Computed values

Formula & Symmetry & Method & Result \\
\hline
Ti$_2$B$_2$C & #166 & GGA-PBEsol & atomic volume 9.0 Å³ per atom \\
B$_2$S$_2$O$_9$ & #5 & DD-r²SCANH & calculated energy gap 11.67 eV \\